{"compound": "TaMnGe", "space_group": "P-62m", "method": "r2SCAN meta-GGA", "net magnetization [T]": 0.21, "spin polarization at the Fermi level [%]": -22}
{"compound": "trigonal Bi1 O6 Pb1 Sb1", "space_group": "No. 163", "system": "121Sb Mössbauer spectroscopy", "method": "r2SCAN meta-GGA", "antimony isomer shift referenced to InSb [mm/s]": 7.68, "Sb Mössbauer quadrupole coupling constant e²qQ [mm/s]": -1.64, "EFG tensor eigenvalue V_zz for Sb [×10²¹ V/m²]": 3.74, "asymmetry parameter of the electric field gradient at Sb": 0.00}
{"compound": "K2SrCu2Cl6", "space_group": "C2/m", "method": "r2SCAN+rVV10", "effective electron mass in the b direction [m_0]": 0.46, "electron mass in a direction 9° away from the perpendicular to the b–c plane [m_0]": 0.47, "electron effective mass m_e* at 9° from c [m_0]": 0.58}
{"compound": "tetragonal Ni1 Rh2 Ta1", "space_group": "No. 123", "method": "r2SCAN meta-GGA", "log-log slope of magnetic moment versus volume": 1.70, "bulk modulus under hydrostatic loading [GPa]": 265}
{"compound": "orthorhombic La1 Rh3 Sb1", "space_group": "No. 63", "method": "r2SCAN meta-GGA", "EFG tensor eigenvalue V_zz for La [×10²¹ V/m²]": -9.59, "asymmetry parameter of the electric field gradient at La": 0.07, "modulus of the lanthanum nuclear quadrupole coupling e²Qq/h [MHz]": 47.7, "highest zero-field quadrupole resonance frequency of the La nuclei [MHz]": 10.2, "EFG tensor eigenvalue V_zz for Sb [×10²¹ V/m²]": 19.0, "asymmetry parameter of the electric field gradient at Sb": 0.23}
{"compound": "rhombohedral Be2 Cl8 Pu1 Rb1", "space_group": "No. 148", "method": "r2SCAN+rVV10", "electron eff. mass (ab plane) [m_0]": 24}
{"compound": "orthorhombic Ag2 Ga1 S3", "space_group": "No. 44", "method": "r2SCAN meta-GGA", "intensity reflection coefficient at 450 nm [%]": 16, "intensity reflection coefficient at 550 nm [%]": 10, "intensity reflection coefficient at 633 nm [%]": 11, "intensity reflection coefficient at 650 nm [%]": 11}
{"compound": "K2TlTe2", "space_group": "Ibam", "method": "r2SCAN+rVV10", "theoretical band-gap energy [eV]": 0.00}